Simulation summary

DFT-r2SCAN run on tetragonal CuAl2 (copper dialuminide) in I4/mcm, free-standing (101) slab, 1.12 nm thick,, 18 atomic layers thick, terminated on each side by Al 0.34 Å above the next Cu plane before relaxation, ordered top-side N adsorption at 4.3×10¹⁴ atoms/cm², [010] transport at 300 K (remark: not checked against measurements; partly reconstructed from the ideal cut; for the clean film: partly reconstructed from the ideal cut) finished: ballistic conductance ratio G/G_clean (same crystallographic direction) = 0.736